{"formula": "Ca1 La1 Pd4 Si4", "sg": "P4/mmm", "xc": "DFT-r2SCAN", "unscreened Drude ħω_p [eV]": 4.80, "smallest principal Drude plasma energy ħω_p [eV]": 4.54, "energy of the lowest plasmon mode [eV]": 14.72, "LSPR quality factor −ε′/ε″ (λ = 633 nm)": 0.79, "opaque-surface solar absorptance α_sol [%]": 38, "daylight transmittance of a 10 nm film [%]": 49}
{"formula": "Bi1 In2 Sc5", "sg": "I4/mcm", "xc": "DFT-r2SCAN", "unscreened Drude ħω_p [eV]": 2.06, "energy of the lowest plasmon mode [eV]": 13.35, "LSPR quality factor −ε′/ε″ (λ = 633 nm)": 0.05, "opaque-surface solar absorptance α_sol [%]": 48, "daylight transmittance of a 10 nm film [%]": 33, "hyperbolic bandwidth [eV]": 0.00}
{"formula": "B1 Mo1", "sg": "I41/amd", "xc": "DFT-r2SCAN", "unscreened Drude ħω_p [eV]": 5.55, "smallest principal Drude plasma energy ħω_p [eV]": 4.78, "LSPR quality factor −ε′/ε″ (λ = 633 nm)": 0.28, "opaque-surface solar absorptance α_sol [%]": 35, "daylight transmittance of a 10 nm film [%]": 18, "hyperbolic bandwidth [eV]": 0.00}
{"formula": "Ir1 La3 S2", "sg": "I4/mmm", "xc": "r2SCAN+rVV10", "unscreened Drude ħω_p [eV]": 3.83, "smallest principal Drude plasma energy ħω_p [eV]": 2.84, "energy of the lowest plasmon mode [eV]": 11.52, "opaque-surface solar absorptance α_sol [%]": 60, "daylight transmittance of a 10 nm film [%]": 55, "hyperbolic bandwidth [eV]": 0.00}
{"formula": "Mg1 Pd1 Zn1", "sg": "Cmcm", "xc": "DFT-r2SCAN", "unscreened Drude ħω_p [eV]": 6.39, "smallest principal Drude plasma energy ħω_p [eV]": 5.44, "energy of the lowest plasmon mode [eV]": 9.83, "LSPR quality factor −ε′/ε″ (λ = 633 nm)": 1.4, "opaque-surface solar absorptance α_sol [%]": 26, "daylight transmittance of a 10 nm film [%]": 37}
{"formula": "Ca1 Cu1 Y1 Zn1", "sg": "P4mm", "xc": "DFT-r2SCAN", "unscreened Drude ħω_p [eV]": 4.04, "smallest principal Drude plasma energy ħω_p [eV]": 3.18, "energy of the lowest plasmon mode [eV]": 11.85, "LSPR quality factor −ε′/ε″ (λ = 633 nm)": 0.61, "opaque-surface solar absorptance α_sol [%]": 38, "daylight transmittance of a 10 nm film [%]": 47}
{"formula": "Ga1 Ge3 Se4 Y8", "sg": "R-3m", "xc": "r2SCAN+rVV10", "unscreened Drude ħω_p [eV]": 2.04, "smallest principal Drude plasma energy ħω_p [eV]": 1.48, "energy of the lowest plasmon mode [eV]": 15.64, "opaque-surface solar absorptance α_sol [%]": 59, "daylight transmittance of a 10 nm film [%]": 45, "hyperbolic bandwidth [eV]": 0.00}
{"formula": "Bi1 Ga1 Sb1 Sr2", "sg": "Pmmn", "xc": "r2SCAN+rVV10", "unscreened Drude ħω_p [eV]": 3.47, "smallest principal Drude plasma energy ħω_p [eV]": 0.90, "energy of the lowest plasmon mode [eV]": 11.32, "opaque-surface solar absorptance α_sol [%]": 58, "daylight transmittance of a 10 nm film [%]": 38, "hyperbolic bandwidth [eV]": 0.90}
{"formula": "Al1 In7 Mg4", "sg": "P-3m1", "xc": "DFT-r2SCAN", "unscreened Drude ħω_p [eV]": 7.37, "smallest principal Drude plasma energy ħω_p [eV]": 5.53, "energy of the lowest plasmon mode [eV]": 11.46, "LSPR quality factor −ε′/ε″ (λ = 633 nm)": 1.4, "opaque-surface solar absorptance α_sol [%]": 16, "daylight transmittance of a 10 nm film [%]": 12}
{"formula": "As2 Mg1 Zr1", "sg": "R-3m", "xc": "DFT-r2SCAN", "unscreened Drude ħω_p [eV]": 2.64, "smallest principal Drude plasma energy ħω_p [eV]": 2.38, "energy of the lowest plasmon mode [eV]": 0.60, "width of the transparency window above the plasmon [eV]": 0.19, "LSPR quality factor −ε′/ε″ (λ = 633 nm)": 0.13, "opaque-surface solar absorptance α_sol [%]": 56}
{"formula": "Au1 Ba1 Ge2 Zn1", "sg": "I-4m2", "xc": "DFT-r2SCAN", "unscreened Drude ħω_p [eV]": 4.71, "smallest principal Drude plasma energy ħω_p [eV]": 4.41, "energy of the lowest plasmon mode [eV]": 12.40, "opaque-surface solar absorptance α_sol [%]": 47, "daylight transmittance of a 10 nm film [%]": 25, "hyperbolic bandwidth [eV]": 0.00}
{"formula": "ScNbZn17", "sg": "R3m", "xc": "DFT-r2SCAN", "unscreened Drude ħω_p [eV]": 3.28, "smallest principal Drude plasma energy ħω_p [eV]": 3.18, "energy of the lowest plasmon mode [eV]": 13.11, "opaque-surface solar absorptance α_sol [%]": 41, "daylight transmittance of a 10 nm film [%]": 16, "hyperbolic bandwidth [eV]": 0.00}
{"formula": "Mo5 W4", "sg": "I4/mmm", "xc": "DFT-r2SCAN", "unscreened Drude ħω_p [eV]": 7.50, "smallest principal Drude plasma energy ħω_p [eV]": 7.36, "energy of the lowest plasmon mode [eV]": 10.86, "opaque-surface solar absorptance α_sol [%]": 36, "daylight transmittance of a 10 nm film [%]": 15, "hyperbolic bandwidth [eV]": 0.00}
{"formula": "NiRu5Al6", "sg": "Immm", "xc": "DFT-r2SCAN", "unscreened Drude ħω_p [eV]": 5.15, "smallest principal Drude plasma energy ħω_p [eV]": 4.62, "energy of the lowest plasmon mode [eV]": 23.16, "opaque-surface solar absorptance α_sol [%]": 40, "daylight transmittance of a 10 nm film [%]": 40, "hyperbolic bandwidth [eV]": 0.00}
{"formula": "Al2 Ir3 Mg1", "sg": "P4/mmm", "xc": "DFT-r2SCAN", "unscreened Drude ħω_p [eV]": 6.27, "opaque-surface solar absorptance α_sol [%]": 42, "daylight transmittance of a 10 nm film [%]": 32, "mean interband ε″ (800–2500 nm)": 13}
{"formula": "V2Ni9Ga", "sg": "P4/mmm", "xc": "DFT-r2SCAN", "unscreened Drude ħω_p [eV]": 2.48, "smallest principal Drude plasma energy ħω_p [eV]": 1.92, "energy of the lowest plasmon mode [eV]": 13.08, "LSPR quality factor −ε′/ε″ (λ = 633 nm)": 0.29, "opaque-surface solar absorptance α_sol [%]": 33, "daylight transmittance of a 10 nm film [%]": 11}